Simulation summary

An O atom (bonded to 2 Ga and 1 Zn; 3.22 Å from the defect) at an O vacancy (charge 0; the missing O was bonded to 1 Ga and 2 Zn; nearest metals Zn at 1.4 Å, Zn at 1.6 Å, Ga at 1.6 Å, Zn at 3.5 Å and Ga at 3.6 Å) in amorphous InGaZnO$_{4}$ with a low mass density of 5.24 g cm⁻³ was studied in DFT (r2SCAN) (remark: not checked against measurements; a learned potential made the glass; with the core hole its sign may differ), where its initial-state chemical shift of the O 1s binding energy from its mean in the defect-free film equals -0.15 eV and its O 1s BE shift (initial state only, same atom, defective minus pristine) equals 0.07 eV.